Q: What does PBEsol + Boltzmann transport give for LiIr3 [Imm2] (remark: the same calculation in r2SCAN missed its lab check)?
A: The phonon-limited electrical resistivity along a at 373 K is 12.2 uOhm cm, the ρ_b(373 K), phonon-limited is 30.9 uOhm cm, the phonon-limited electrical resistivity along c at 373 K is 22.2 uOhm cm and the orientationally averaged phonon-limited resistivity at 373 K is 18.8 uOhm cm.